Ti2Pt2S3Se5 (Pm)
functional: rev-vdW-DF2
density of states N(E) averaged over approximately E_F ± 0.4 eV: 0.301 states/eV per atom

MoAl5 (R-3c)
functional: PBEsol+DMFT
largest long-lived d-shell local moment in the paramagnetic state: 0.027 μB
max. d-shell μ_inst: 1.726 μB
m*/m_band: 1.051

Mg5Ag (I4/mcm, tetragonal)
functional: HSEsol
density of states N(E) averaged over approximately E_F ± 0.4 eV: 0.326 states/eV per atom

BiNdSbO4Br (I4/mmm, tetragonal), on the lattice of NdBiSbO4I
functional: v2-sregTM
net spin moment: 0.38 μB/atom

RhAuGeS4 (Imma, orthorhombic), -2.25% biaxial strain in the (100) plane, other dimensions held
functional: PBEsol
mean biaxial stress (tension positive): -6.230 GPa

PtZrSi (Pnma, orthorhombic), +2% uniaxial strain along [001]
functional: BEEF-vdW
calculated band gap: 0.00 eV

GaSnAgF6 (P3, trigonal)
functional: HSE06
calculated direct band gap: 5.307 eV

hedenbergite (FeCaSi2O6), spins ferromagnetic
functional: r2SCAN
remark: doubtful: the gap is so narrow that the bands may be crossed or inverted
calculated band gap: 0.02 eV

Sn4CoAuPd2 (P-3m1, trigonal)
functional: PBEsol+DMFT
calculated band gap: 0.00 eV

MgZn4Se4Te (Imm2), -2.4% biaxial strain in the (001) plane
functional: r2SCAN
remark: doubtful
m_h* (harmonic average over directions): 0.361 mₑ

CH4N2O (P4/nmm, tetragonal)
functional: LDA
average volume per atom: 7.9 Å3/atom

Ag2PdMg4 (R-3m, rhombohedral)
functional: PBEsol
density of states N(E) averaged over approximately E_F ± 0.2 eV: 0.355 states/eV per atom

C2H6Zn (P2_1/c, monoclinic), at 3 GPa
functional: B3LYP
calculated direct band gap: 5.946 eV

Cu2CdO3 (Pmmn, orthorhombic)
functional: PBEsol
density of states N(E) averaged over approximately E_F ± 0.4 eV: 0.290 states/eV per atom

IrLaSiP (P4/nmm, tetragonal)
functional: TM
average volume per atom: 19.5 Å3/atom

InTa4MgC2 (P-6m2, hexagonal), on the lattice of MgZr4InC2
functional: v2-sregTM
calculated band gap: 0.00 eV

Mn3FePd2 (P4/mmm)
functional: MACE-MPA-0 (machine-learned potential)
lowest zone-center optical phonon frequency (negative if imaginary): 90.93 cm^-1

n-butane (C4H10)
functional: SCAN
calculated direct band gap: 7.522 eV

nevskite (bismuth monoselenide), +1.5% uniaxial strain along [1-100]
functional: GFN1-xTB (tight binding)
elastic strain energy: 0.941 meV/atom
uniaxial stress σ (positive in tension): 0.784 GPa

BiCsS2 (R3m, rhombohedral)
functional: PBEsol
average volume per atom: 29.7 Å3/atom

W2PbSrO8 (I-4, tetragonal), on the lattice of BaSrW2O8
functional: r2SCAN
m_h* (harmonic average over directions): 3.010 mₑ

Th2NAsO (P2/m, monoclinic)
functional: r²SCAN+rVV10
energy per atom referenced to the P3m1 atomic arrangement: 0.902 meV/atom

Al2CoRh2MnTi2 (P-4m2, tetragonal)
functional: PBEsol
calculated band gap: 0.00 eV

BeNaKGeCl6 (R3, rhombohedral), -1% biaxial strain in the (0001) plane
functional: HSE06
lattice strain Δd/d_0 of the (0001) planes: 1.456 %